Calculations on a ZnWO₄ (110) [P2/c]/ZrO₂ (110) [Fm3̄m] heterostructure with r2SCAN+rVV10 with HSE06 band edges yield a band offset VBM(film) − VBM(substrate) of -0.530 eV and a band offset CBM(film) − CBM(substrate) of -1.18 eV.

With r2SCAN+rVV10, we obtain for a Ba₂PbO₄ (001) [I4/mmm]/SiO₂ (001) [P4₁2₁2] stack a shortest nearest-neighbor distance across the interface of 1.61 Å.

With r2SCAN+rVV10, we obtain for a Ta₂B (101) [I4/mcm]/MoTe₂ (001) [P2₁/m] stack a work of separation W_sep of 1.70 J/m², a shortest nearest-neighbor distance across the interface of 2.67 Å and a contact potential difference of -1.10 eV.

With r2SCAN+rVV10 with HSE06 band edges, we obtain for LaOCl/WSi₂N₄ bilayer (remark: this method failed a lab check: barrier for holes) a band offset VBM(bottom layer) − VBM(top layer) of 2.40 eV.

With r2SCAN+rVV10 with HSE06 band edges, we obtain for a TiO₂ (112) [I4₁/amd]/TlCl (100) [Pm3̄m] heterostructure a band offset VBM(film) − VBM(substrate) of -3.10 eV and a band offset CBM(film) − CBM(substrate) of -1.77 eV.

With r2SCAN+rVV10, we obtain for a Cu₂GeTe₃ (010) [Imm2]/Ga₇Te₁₀ (011̄2) [R32] stack a shortest nearest-neighbor distance across the interface of 2.58 Å and an interfacial dipole shift of -0.625 eV.

Calculations on the Cu(O) alloy at 400 K with DFT-r2SCAN yield a segregation free energy at grain boundaries (ΔF_seg) of -0.897 eV, a lowest site segregation energy ΔE_seg of -1.21 eV and a solute relaxation volume of 11.5 Å^3.

Calculations on a NaLuS₂ (101̄4) [R3̄m]/CuInS₂ (110) [I4̄2d] heterostructure with r2SCAN+rVV10 with HSE06 band edges yield a band offset VBM(film) − VBM(substrate) of -1.00 eV and a band offset CBM(film) − CBM(substrate) of 1.06 eV.

Calculations on C2/m NbAs2(20-1) on Pbam Ti9Se2(010) with r2SCAN+rVV10 yield a work of separation W_sep of 2.33 J/m², a shortest nearest-neighbor distance across the interface of 2.50 Å and a contact potential difference of 1.04 eV.

With HSE06 + SOC, we obtain for an AlAs/AlAs₀.₈₇₅Sb₀.₁₂₅ heterostructure (substrate: AlAs₀.₆₈₇₅Sb₀.₃₁₂₅(001)) a band offset CBM(second layer) − CBM(first layer) of 0.0593 eV, a band offset VBM(first layer) − VBM(second layer) of -0.167 eV, a theoretical energy gap of the first layer of 1.74 eV and a theoretical energy gap of the second layer of 1.63 eV.

Calculations on a Sc₂C (011̄1) [P3̄m1]/Y₂SiO₅ (101̄) [C2/c] stack with r2SCAN+rVV10 (remark: this method failed a lab check: work of separation) yield a work of separation W_sep of 1.58 J/m².

Calculations on P63mc PbI2(0001) [4H polytype] on Pnma Sb2S3(100) with r2SCAN+rVV10 yield a work of separation W_sep of 0.179 J/m², a shortest nearest-neighbor distance across the interface of 3.74 Å and an interfacial dipole shift of -0.0716 eV.

With r2SCAN+rVV10, we obtain for an Ir (100) [Fm3̄m]/HfGe₂ (010) [Cmcm] stack a work of separation W_sep of 5.37 J/m², a shortest nearest-neighbor distance across the interface of 2.68 Å and a contact potential difference of 1.92 eV.

Calculations on ordered Sn₀.₁₂₅Ge₀.₈₇₅Te (space group #160) with r2SCAN+rVV10 yield a mean atomic volume of 27.9 Å^3/atom.

With r2SCAN+rVV10 with HSE06 band edges, we obtain for F-43m InAs(110) on R-3m KErTe2(10-14) (remark: 4f levels left out) a band offset VBM(film) − VBM(substrate) of -0.00264 eV and a band offset CBM(film) − CBM(substrate) of -1.36 eV.

With r2SCAN+rVV10 with HSE06 band edges, we obtain for a BeO₂H₂ (001) [P2₁2₁2₁]/CaO₂ (001) [I4/mmm] heterostructure a band offset VBM(film) − VBM(substrate) of -0.889 eV and a band offset CBM(film) − CBM(substrate) of 1.60 eV.